Simulation summary

1. hexagonal MgZr6Sn (P-6m2), Pb as a dilute alloying solute: DFT (r2SCAN) E_sol(Pb) -0.97 eV, enthalpy of solution of Pb at saturation 0.04 eV, change in crystal volume on incorporating a single lead impurity 2.6 Å^3